Simulation summary

Ta₃Nb₄Co₆ [R-3m] (+1.5% biaxial strain in the (0001) plane) was studied in GGA-PBEsol, where its volume equals 14 Å³ per atom. Within r²SCAN, A-type cerous oxide (-3% biaxial strain in the (11-20) plane) is found to have a density of states within about 0.2 eV of the Fermi level of 1.249 states/eV per atom, a spin polarisation near the Fermi level of 99.85 % and a largest spin moment on one atom of 0.925 μB.